Computed values

Q: What does AM05 give for the Sn_In defect (next to 2 As and 2 P) in ordered In0.8Al0.2P0.2As0.8 (space group I-4m2, tetragonal) (site fraction 1/12) (remark: doubtful: it includes the strain energy of another functional's geometry)?
A: The substitution energy is 0.98 eV.

Task: estimate the DFT-r2SCAN result for the W_Mo defect in V3Mo (space group Fm-3m, cubic) (site fraction 1/8).
Answer: N(E) within ~0.4 eV of E_F 1.357 states/eV per atom

Task: estimate the optB86b-vdW result for β-Ti3Au (space group Pm-3n, cubic).
Answer: N(E) within ~0.4 eV of E_F 1.128 states/eV per atom

Task: estimate the DFT-r2SCAN result for Nb4SnC2P (space group P-6m2, hexagonal).
Answer: N(E) within ~0.4 eV of E_F 0.415 states/eV per atom

Q: What does DFT-HSE06 give for the (100) surface of copper indium sulfide (space group Pnma, orthorhombic) (12.8 Å thin film)?
A: The mean nearest-neighbor separation is 2.283 Å, the vertical distance between the film's topmost and bottommost nuclei is 12.23 Å and the minimum distance between any two atoms is 2.155 Å.

Task: estimate the SCAN+rVV10 result for the (110) surface of Y2PtAg (space group P4/mmm, tetragonal) (9.9 Å thin film) (remark: doubtful: it includes the strain energy of another functional's geometry).
Answer: surface formation energy 1.25 J m⁻²

Task: estimate the r2SCAN+rVV10 result for the Fe_Ti defect in Ti3Sn (space group Pm-3m, cubic) (site fraction 1/24) (remark: doubtful: it includes the strain energy of another functional's geometry).
Answer: substitution energy -0.03 eV

Task: estimate the DFT-HSE06 result for the (100) surface of ordered TlBr0.8I0.2 (space group C2/m, monoclinic) (6.8 Å thin film).
Answer: surface formation energy 0.15 J m⁻²

Q: What does DFT-r2SCAN give for the (010) surface of Ca4AgCuN2 (space group Amm2, orthorhombic) (8.8 Å thin film)?
A: The mean nearest-neighbor separation is 2.365 Å, the vertical distance between the film's topmost and bottommost nuclei is 7.458 Å and the minimum distance between any two atoms is 2.186 Å.

Q: What does DFT (LDA) give for Rb2CaBr4 (space group C2/m, monoclinic)?
A: The bulk elastic modulus is 22 GPa.

Q: What does PET-OMat-S+D3(BJ) (machine-learned potential) give for Na3Cu3P2Se4S4 (space group P1)?
A: The polycrystalline shear modulus in the Voigt-Reuss-Hill approximation is 11.70 GPa, the VRH Young's modulus is 32.01 GPa, the maximum zone-centre phonon frequency ω_max of the modelled cell is 514.4 cm-1, the ΔE_mix vs. P1 Na3Cu3P2S8 and P1 Na3Cu3P2Se8 is 1.721 meV atom⁻¹, the Voigt-Reuss-Hill Poisson ratio ν_VRH is 0.368 and the longitudinal sound velocity v_l (polycrystalline) is 3.858 km s⁻¹.

Q: What does PBEsol+D3(BJ) give for the V_Mg^{0} defect in MgBe2N2 (space group P-3m1, trigonal) (supercell size: 45 atoms) (remark: doubtful)?
A: The net spin magnetisation per cell is 0.000 Bohr magnetons.

Task: estimate the DFT (LDA) result for the He_i^{0} defect in KAgRuF6 (space group P312, trigonal) (supercell size: 27 atoms) (remark: doubtful: the cells may differ in a second way, such as a distortion that only some of them made, so their differences needn't come from the stated change).
Answer: highest spin magnetic moment among all atomic sites 1.481 Bohr magnetons

Task: estimate the DFT-HSE06 result for the P_C defect (next to 4 Ge) in ordered Sn0.5Ge2.5C (space group Cm, monoclinic) (site fraction 1/8).
Answer: substitution energy -1.50 eV

Task: estimate the DFT-HSE06 result for Cs2ReFBr5 (space group I4mm, tetragonal) (remark: not the ground state).
Answer: calculated widest DOS gap near the Fermi level E_F 2.665 eV, calculated occupied-unoccupied gap 2.665 eV and highest spin magnetic moment among all atomic sites 2.653 Bohr magnetons

Task: estimate the DFT-r2SCAN result for the (001) surface of rock-salt YS (space group Fm-3m) (13.6 Å film) (remark: doubtful).
Answer: WF 2.37 eV